crystal & case & functional & remark & result \\
\hline
α-cristobalite SiO$_2$(101) slab bearing 4.9 single silanols (≡Si-OH) per square nanometer of surface & band of the O-H stretch of hydrogen-bonded OH bonded to Mo and Si (one mode per cell) at the reacting site after the step Mo(CO)6 → Mo(CO)5* + CO, 1.6 nm² cell & r²SCAN+rVV10 & such values missed their lab check in r2SCAN+rVV10; the product may have lower forms & harmonic frequency ω 3531 1/cm; harmonic vibrational frequency upon H-to-D isotopic substitution 2572 1/cm \\
silicon & Al-C pair (Al$_{Si}$–C$_{i}$), charge -1, Cs symmetry, local vibrational mode: the 3rd highest of 3, mostly of atoms other than the defect's C & RPBE at r²SCAN's lattice & - & harmonic wavenumber for a supercell of 64 lattice sites with single-k-point sampling 530 1/cm \\